DFT results

| crystal | symmetry | functional | theoretical bandgap [eV] |
|---|---|---|---|
| Ba2ScBiO6 | Fm-3m | HSE06 | 3.46 |
| Cu3InRh2O6 | C2/m | LDA | 0.80 |